Simulation summary

Calculations on m-ZrO₂ (-2.25% biaxial strain parallel to (010), zero out-of-plane strain) with WC yield an electron effective mass of 1.29 m_e.

Calculations on AlBNP (P-6m2) (on the lattice of GaBNP) with optB86b-vdW yield an electron effective mass of 0.23 m_e.

Calculations on Ga2Al2AsP3 (Fmm2) (+2% uniaxial strain along [010]) with PBEsol+D3(BJ) yield an electron effective mass of 0.18 m_e.

Calculations on HfSiO₄ (Fmmm) (+2.4% biaxial strain parallel to (100), zero out-of-plane strain) with LDA (remark: doubtful) yield an electron effective mass of 1.22 m_e.

Calculations on tantalum oxide (Ta₂O₅) (Pmmn) ((100) biaxial strain, ε = -1.5%) with PBE yield an electron effective mass of 0.42 m_e.

With PBEsol, we obtain for Sc₃C₂Br (P3̄m1) an electron effective mass of 0.34 m_e.

With rev-vdW-DF2, we obtain for Sc₂Ge₂Te₅ (P3̄m1) (-3.6% [0001] uniaxial strain) (remark: doubtful) an electron effective mass of 0.52 m_e.

With PBEsol, we obtain for indium aluminum gallium oxide (In₂AlGaO₆) (R3) (at a pressure of 3 GPa) an electron effective mass of 0.24 m_e.

With PBEsol, we obtain for Cu₂Na₂TeO₆ (C2/m) (+1% [001] uniaxial strain) (remark: doubtful) an electron effective mass of 5.00 m_e.

Calculations on orthorhombic NaH₂N (+3% [001] uniaxial strain) with mBJ yield an electron effective mass of 0.63 m_e.

With PBEsol, we obtain for Ti₃SiO₈ (P2/m) ((001) biaxial strain, ε = -2.4%) (remark: doubtful) an electron effective mass of 0.99 m_e.

Calculations on BaHI (P4/nmm) (+1.12% shear strain between [100] and [001]) with LDA yield an electron effective mass of 0.45 m_e.